HSE06 run on C2 Ca3 Se1 Si1 (Cmmm) (remark: doubtful: the cell and its end members may not have kept one structure) finished: alloy formation enthalpy from the Cmmm parent compounds Ca₃SeC₃ and Ca₃SeSi₃ = 329.1 meV atom⁻¹